{"compound": "ThFe₂Si₂(100)", "space_group": "I4/mmm", "system": "4.0 Å film", "method": "DFT-PBEsol", "net magnetization [μB per atom]": 0.33}